Calculated properties

| Formula | Space group | Method | Field gradient Vzz (Pb) [×10²¹ V/m²] | Field gradient's asymmetry (Pb) | Field gradient Vzz (V) [×10²¹ V/m²] | Field gradient's asymmetry (V) | Quadrupole coupling size (V) [MHz] | Highest NQR line (V) [MHz] |
|---|---|---|---|---|---|---|---|---|
| PbVOF5 | #57 | r2SCAN | -20.2 | 0.06 | -6.34 | 0.03 | 7.97 | 1.71 |